| Formula | Case | Method | Distance between Si and Ge at the transition state, the shorter of two bonds the reaction forms [Å] | TS bond distance Si-Ge, longer of the two bonds formed in the reaction [Å] | TS bond length of the Si–Si bond that is cleaved [Å] | Lower bound on ν‡ (imaginary mode, absolute value) [cm-1] |
|---|---|---|---|---|---|---|
| otherwise H-terminated Si(001)-(2×1) with rebonded SB steps | reaction Si2H6(g) → SiH3* + SiH3* (dissociative adsorption) at two neighbouring rebonded atoms at a step's foot (bare Ge and bare Ge), 4.73 nm² supercell | r²SCAN+rVV10 | 2.88 | 3.00 | 2.41 | 88 |